SiH2I* → SiHI* + H* on the Si-terminated CoSi2(111) surface by harmonic transition-state theory on r²SCAN+rVV10//rev-vdW-DF2 (remark: the same calculation in rev-vdW-DF2 missed its lab check on barriers) → log₁₀ of the forward rate constant kf (s⁻¹) at 200 °C 12.0, log₁₀ of the forward rate constant kf (s⁻¹) at 300 °C 12.1, log₁₀ of the forward rate constant kf (s⁻¹) at 400 °C 12.2, log10(k_rev/s⁻¹) at 300 °C, per site at unit coverages 7.7
alpha-AlF3 in R-3c, substitutional Cl impurity at the F site by DD-RSH-CAM → zero-phonon line (ZPL) for electron capture at q = +1 10.18 eV, E_rel (e⁻ capture at q = +1) 1.80 eV, average phonon energy ⟨ħω⟩ for electron trapping at a defect of charge +1 65 meV, Huang–Rhys factor S (lower bound, electron capture, q = +1) 27.8, classical ΔEb for nonradiative electron capture at charge +1 9.77 eV, vertical emission energy for radiative electron capture by the +1 state 8.38 eV